H2O* on PhEt-covered Mo(321) (1.2 PhEt nm⁻²), 1.67 nm² cell, PhEt: ethylbenzene by RPBE//rev-vdW-DF2 (remark: the same calculation in rev-vdW-DF2 missed its lab check on clean surfaces; the clean surface's cell may differ in width) → E_ads − E_ads(clean surface), positive if weaker 0.11 eV